Computed values

formula	symmetry	system	functional	remark	result
amorphous-phase As$_{2}$Se$_{3}$	-	one Ar atom, TS geometry at one supercell's bottleneck, centred 2.2 Å from the nearest atom of the empty host, with a closest Ar–As contact of 2.95 Å	r2SCAN+rVV10	a learned potential made the glass; the top is approximate, as no saddle converged	net Bader charge of the argon atom -0.05 e; maximum host-atom displacement 1.51 Å; ΔE$_{strain}$ of the amorphous host 0.78 eV
Si$_{2}$Ti	Cmcm, #63	Ar interstitial defect ($\mathrm{Ar_{i}}$), argon in its most stable position, adjacent to 2 Ti and 7 Si, with off-site displacement of host Si	DFT (r2SCAN)	-	Ar Bader charge -0.30 e; Bader atomic volume of argon 14.4 Å³